LDA gives monoclinic P21/c Hf0.5Zr0.5O2 with 6.25% cation-site Y doping and 1.56% of O sites vacant for charge compensation (polar-phase (111) in-plane lattice, ε∥ = +3%, this phase in its lowest-energy epitaxial orientation, single quasirandom Hf15Zr15Y2O63 supercell) (remark: not checked against measurements) a relative energy (polar Pca2_1 film = 0) of -38.1 meV per formula unit.

PBEsol predicts that tetragonal (P42/nmc) Hf0.5Zr0.5O2 (clamped to the polar phase's (111) plane at -2% biaxial strain, in its own lowest orientation, one quasi-random Hf16Zr16O64 cell) (remark: the same calculation in r2SCAN+rVV10 missed its lab check; the tetragonal cell is distorted, and is tetragonal only on average) has a relative energy (polar Pca2_1 film = 0) of 14.8 meV per formula unit.

r²SCAN+rVV10 gives antipolar o-ZrO2 (Pbca) with 6.25% Y cation substitution compensated by 1.56% vacancies on the O sublattice (polar-phase (001) in-plane lattice, ε∥ = +1%, this phase in its lowest-energy epitaxial orientation, single quasirandom Zr30Y2O63 supercell) (remark: not checked against measurements) a relative energy (polar Pca2_1 film = 0) of -12.2 meV per formula unit.

r²SCAN+rVV10 predicts that the P21/c monoclinic phase of Hf0.5Zr0.5O2 with Ce dopants occupying 6.25% of cation sites (polar-phase (001) in-plane lattice, ε∥ = +2%, this phase in its lowest-energy epitaxial orientation, single quasirandom Hf15Zr15Ce2O64 supercell) (remark: not checked against measurements) has a relative energy (polar Pca2_1 film = 0) of -55.8 meV per formula unit.